r2SCAN+rVV10 run on B2BaO4 (Aea2) finished: bulk modulus = 68 GPa [measured: B2BaO4 (β, R3): bulk modulus 60.6 GPa]
r2SCAN run on Al2In2Pd7Pt (Pm) finished: volume = 15.5 Å³/atom
r2SCAN run on As15Ba7CsGeNi9Ru3Zn4 (Pmm2) finished: magnetic moment = 0.02 μB/atom
HSE06 run on O13Si3SrY4 (P6_3) finished: computed band gap = 6.49 eV
r2SCAN run on Ni3Rh2AgGa4Bi (Cmcm) finished: density = 10.10 g/cm³, cohesive energy = 4.11 eV/atom, states at Fermi level = 0.31 per eV per atom
r2SCAN run on Ge3Lu8O20Ru (P1) finished: magnetic moment = 0.00 μB/atom
r2SCAN run on Al15CdHf15Ni29 (I-4) finished: magnetic moment = 0.00 μB/atom
a learned potential (on structures that it relaxed and DFT didn't) run on O8P2V3 (P2_1/c), ion: Cu, by: interstitial, directions: 1 finished: migration barrier for interstitial Cu along the easiest path, by a learned potential = 2.50 eV
r2SCAN run on NbOsTa2W5 (C2/m), neutral Nb vacancy (V_{Nb}), Nb-rich regime finished: formation energy = 4.10 eV
r2SCAN run on ScZr2NbN4 (I-4m2) finished: computed band gap = 0.00 eV
an estimate of Ce³⁺'s light (r2SCAN+U ΔSCF and a learned potential's force constants) run on CaLuAlO4 (Pnma) finished: estimated Stokes shift of Ce³⁺ = 0.41 eV, estimated width of each of Ce³⁺'s two emission bands at 300 K = 268 meV
GW (G0W0@r2SCAN) run on full-Heusler AlFe2Ta (Fm-3m), start: r²SCAN finished: computed band gap = 0.52 eV
r2SCAN run on HfO4Ti (P2/c), (110) slab (remark: perhaps lowered by a distortion) finished: surface energy = 1.42 J/m2
r2SCAN run on BaNbO6Sb (P312) finished: magnetic moment = 0.00 μB/atom
r2SCAN run on C40 TaSi2 (P6422) finished: magnetic moment = 0.00 μB/atom
r2SCAN run on MnMoN2 (Pbcm), (110) surface finished: surface energy = 2.33 J/m2